- reaction of adsorbed Mo(CH2CHCH2) with adsorbed O to give adsorbed Mo and adsorbed CH2CH(CH2)O on the (110) surface of molybdenum: RPBE//rev-vdW-DF2 (remark: only an estimate, as no saddle converged) transition-state energy relative to the separately adsorbed reactants 2.03 eV
- reaction Rh(hfac)(CO)2* + H* → Rh(CO)2* + Hhfac* on Rh(111), Hhfac: hexafluoroacetylacetone (enol), hfac: hexafluoroacetylacetonate: rev-vdW-DF2 (remark: this method missed its lab check; the saddle is only one stage's, and another may be higher; DFT didn't follow the whole path) transition-state energy relative to the separately adsorbed reactants 1.27 eV
- surface reaction H2_ads + Cl_ads → HCl_ads + H_ads on Cu(111): rev-vdW-DF2 (remark: this method missed its lab check) transition-state energy relative to the separately adsorbed reactants 1.03 eV
- reaction Ir(MeCp)(chd)* + O* → Ir(cyclo[CH2CHCHCHCHCH])(MeCp)* + OH* on Ir(211), chd: 1,3-cyclohexadiene: optB88-vdW//rev-vdW-DF2 (remark: the same calculation in rev-vdW-DF2 missed its lab check; a much lower path may exist) transition-state energy relative to the separately adsorbed reactants 1.92 eV
- reaction of adsorbed Rh(CH2CHCH2)3 with adsorbed H to form adsorbed Rh(CH2CHCH2)2 and CH3CHCH2 on silicon-terminated RhSi(011) (MnP-type structure with b < a < c): rev-vdW-DF2 (remark: this method missed its lab check; the saddle is only one stage's, and another may be higher; the barrier may be too low, as DFT didn't follow the whole path; DFT didn't follow the whole path) transition-state energy relative to the separately adsorbed reactants 0.98 eV
- reaction Ru(PhEt)(chd)* + O* → Ru(chd)* + cyclo[C(CH2CH3)(O)CHCHCHCHCH]* on Ru(0001), PhEt: ethylbenzene, chd: 1,3-cyclohexadiene: r²SCAN+rVV10//rev-vdW-DF2 (remark: the same calculation in rev-vdW-DF2 missed its lab check; the path may rise further; only an estimate, as no saddle converged) transition-state energy relative to the separately adsorbed reactants 2.30 eV
- reaction W(N(CH3)2)* + O* → W(CH3NCH2)* + OH* on W(110): RPBE//rev-vdW-DF2 transition-state energy relative to the separately adsorbed reactants 1.91 eV
- the reaction SiF* + H* → HF* + Si* on Si-terminated tetragonal MoSi2(112): optB88-vdW//rev-vdW-DF2 (remark: the same calculation in rev-vdW-DF2 missed its lab check; the surface itself rearranges) transition-state energy relative to the separately adsorbed reactants 1.96 eV